HSE12s predicts that the Sr3InAlSi2 (010) surface [Imm2, orthorhombic] (film 4.8 angstroms in thickness) has a work function of 2.45 eV. v2-sregTM gives the Zn3In (110) surface [Cmcm, orthorhombic] (film 9.7 angstroms in thickness) a work function of 4.04 eV. DFT-LDA predicts that the MgZrNi2 (010) surface [Amm2, orthorhombic] (film 10.1 angstroms in thickness) has a work function of 4.01 eV. r2SCAN meta-GGA predicts that the SrMgAu (001) surface [Pnma, orthorhombic] (film 13.4 angstroms in thickness) has a work function of 2.50 eV. v2-sregTM gives an ultrathin sheet of Hf2NbTe6 a work function of 4.76 eV. r2SCAN meta-GGA gives the Pt5PdZn4 (101) surface [P4/mmm, tetragonal] (film 11.1 angstroms in thickness) a work function of 4.50 eV. DFT-LDA gives the NiAgAl3 (11-20) surface [R3m, rhombohedral] (film 8.5 angstroms in thickness) a work function of 4.28 eV. DFT (PBEsol) gives the (001) surface of Sc3Zn4Al2 [C2/m] (14.5 Å film) a work function of 3.85 eV. DFT (PBEsol) predicts that the MgSc3Fe2 (110) surface [P4/mmm, tetragonal] (film 6.6 angstroms in thickness) has a work function of 3.76 eV. r2SCAN meta-GGA gives a slab cut parallel to the (001) plane of Pd4Ni (approximately 9 Å thick, {100} in cubic notation, with platinum replacing the outermost palladium) a work function of 5.80 eV. DFT (PBEsol) predicts that the (001) surface of Ti4CSb2 [I4/mmm] (7.0 Å film) has a work function of 3.65 eV. DFT (PBEsol) predicts that the SrMg2PtGa (100) surface [I4mm, tetragonal] (film 6.6 angstroms in thickness) has a work function of 3.42 eV.